First-principles data

Task: estimate the r²SCAN result for Ca$_{3}$MnO$_{4}$ (calcium manganese oxide) (R-3m, No. 166).
Answer: mass per unit volume 3.83 g/cm^3, energy relative to the most stable decomposition products 32 meV/atom and cohesive energy per atom 5.47 eV per atom

Task: estimate the r²SCAN result for Y$_{5}$ZnTe$_{4}$ (yttrium zinc telluride) (I4/m, No. 87).
Answer: heat of formation -1.34 eV per atom

Q: What does r²SCAN give for FeAsTe (P21/c)?
A: The mass per unit volume is 7.99 g/cm^3, the energy relative to the most stable decomposition products is -6 meV/atom and the cohesive energy per atom is 3.38 eV per atom.
When it is measured, the density is 7.98 g/cm³ (arsenopyrite type, 298 K, X-ray density).

Q: What does r2SCAN+rVV10 give for Bi2TeS2 (Pnma)?
A: The calculated VBM–CBM gap is 0.82 eV.

Q: What does Boltzmann equation in r2SCAN give for Ge$_{3}$Mg$_{2}$O$_{8}$ (P6$_{3}$mc, No. 186) (temperature: 300)?
A: The avg. lattice thermal conductivity (LTC) at 300 K with the r2SCAN meta-GGA is 13.44 W/(m·K), the smallest principal value of the lattice thermal conductivity tensor at 300 K from the Boltzmann transport equation with r²SCAN is 9.37 W/(m·K), the highest-to-lowest directional ratio of lattice thermal conductivity κ$_{l}$ at 300 K obtained by solving the BTE with r2SCAN force constants is 1.65, the mean relative phonon linewidth at 300 K (BTE, r2SCAN) is 1.32 % and the fraction of the phonon thermal conductivity carried by interband tunneling at 300 K (r2SCAN BTE) is 4.15 %.

Task: estimate the r2SCAN+rVV10 result for BaIn$_{2}$Ge$_{2}$ (barium indium germanide) (P-3m1, No. 164).
Answer: mass per unit volume 6.06 g/cm^3, energy relative to the most stable decomposition products -1 meV/atom, cohesive energy per atom 3.57 eV per atom and DOS at the Fermi level 0.07 per eV per atom

Task: estimate the GGA-PBEsol result for the (1 1 1) facet of ScNi intermetallic (Pm-3m, No. 221) (spin-paired calculation).
Answer: WF 3.36 eV

Task: estimate the r²SCAN result for In$_{10}$SnS$_{14}$ (indium tin sulfide) (Pm, No. 6).
Answer: net magnetization 0.00 μ_B/atom